First-principles data

formula & case & theory & remark & result \\
\hline
a bilayer of SnSSe (Se-Sn-S from the bottom) on ZrSe2 midway between AbC AcB and AbC BaC stacking & sites lettered from the bottom, anions in capitals, strained to a common lattice & HSE06-D3(BJ) on r2SCAN+rVV10 geometries & not checked against measurements & ΔV (top vacuum − bottom vacuum) -296.4 mV \\
monoclinic zirconium oxide & Ga–Sc defect pair (Ga_Zr–Sc_Zr), charge -1, spin 1/2, about C1 symmetry, nucleus: Zr with 7 O at 2.05 to 2.29 Å, 4.75 Å from the atom with the most spin & DD-PBE0 on HSE06 geometries & this charge is never the stable one; the isotropic part lacks core polarization & anisotropic component (A∥ − A_iso)/2 of the ⁹¹Zr hyperfine tensor -0.64 MHz \\